According to rVV10, C4H5N3Se (space group P-1, no. 2) (fixed C4H5N3S cell) has a computed smallest direct gap of 3.102 eV.

According to DFT-LDA, Pu1 Si1 (space group F-43m, no. 216) (remark: not the ground state) has a formation energy of 0.9 eV/atom.